Simulation summary

With DFT-LDA, we obtain for KIn2TaSe4 (space group I-42m) a hole effective mass (harmonic mean over directions) of 0.432 m_e. With r²SCAN, we obtain for MgY2Ag (space group P4/mmm) (remark: without LO-TO splitting) a highest phonon wavenumber at q = 0 (without LO–TO splitting) of 226 cm^-1. Calculations on YTlSnI6 (space group P312) with GGA-PBEsol (remark: without LO-TO splitting) yield a highest phonon wavenumber at q = 0 (without LO–TO splitting) of 161 cm^-1. With r2SCAN+D4, we obtain for Ba2HgO2Br2 (space group C2/m) (+2.4% uniaxial strain along [001], other dimensions held) a static dielectric constant ε0 of 10.1. With DFT-LDA, we obtain for chalcopyrite CdSnSb2 an average volume per atom of 33.2 A^3/atom. Calculations on K2SrCdBiSb (space group I212121) with SevenNet-l3i5 (machine-learned potential) yield an average volume per atom of 38.1 A^3/atom. Calculations on In6P3As2Sb (space group P-4m2) with PBEsol+D3 (remark: doubtful: it includes the strain energy of another functional's geometry) yield a formation energy of -0.16 eV atom⁻¹. Calculations on LuO3 (space group Cmcm) (-2% biaxial strain in the (001) plane) with GGA-PBEsol (remark: without LO-TO splitting) yield a highest phonon wavenumber at q = 0 (without LO–TO splitting) of 1184 cm^-1.